Simulation summary

formula & space group & case & method & density of states within about 0.4 eV of the Fermi level [states/eV per atom] \\
\hline
Hf2Si & I4/mcm & Ta substituting for Hf, 1 in 16 & r²SCAN+SOC & 0.386 \\
δ-Sb2Te & - & Ag substituting for Sb (AgSb) (site 3 of 3), 4.17% Ag-doped & rev-vdW-DF2 & 0.284 \\
TiTe & P4/nmm & neutral C interstitial (C_i), 32-atom supercell & r2SCAN & 0.699 \\
Ti4Ru5Al & P4/mmm & Hf substituting for Ti (HfTi) (14-fold site), 25% Hf-doped & LDA & 0.302 \\